Computed values

With PET-OMat-S (machine-learned potential), we obtain for TiNbCu3 (space group I4mm) an atomic volume of 14.2 A^3/atom. Calculations on LiMnF3 (space group Pm-3m) with HSEsol yield a total magnetic moment per atom of 0.00 μ_B/atom. With r²SCAN, we obtain for WMoO6 (space group P4/mmm) (remark: doubtful) a harmonic average of the effective mass of holes over crystal directions of 1.868 m₀. With SevenNet-l3i5 (machine-learned potential), we obtain for Cd3HgPd3Sn (space group Pm) (+2% (100) biaxial strain, out-of-plane dimension fixed) an E(ε) − E(0) of 7.735 meV/atom and an average in-plane stress (σ_xx + σ_yy)/2 (tensile > 0) of 3.058 GPa.